Crystal  Symmetry  Method  Result
tetragonal La2Rh4GeP3  P-4m2  DFT-r2SCAN  C66 31.7 GPa
monoclinic In3Ga2  C2/c  DFT-r2SCAN  convex hull distance ΔE_hull 58 meV/atom